| formula | space group | case | functional | on-state drain current per unit width of the p-channel device [μA/μm] |
|---|---|---|---|---|
| digallium tritelluride (Ga<sub>2</sub>Te<sub>3</sub>) | #9 | carriers: holes, level: amset, length: 16, thickness: 5, oxide: 1, gates: 2, supply: 0.7, off: -8 | DEVSIM, from AMSET on r2SCAN's bands | 1101 |
| corundum-type indium sesquioxide | - | carriers: holes, level: amset-hse06, length: 16, thickness: 5, oxide: 1, gates: 2, supply: 0.7, off: -8 | DEVSIM, from AMSET on HSE06's bands | 243 |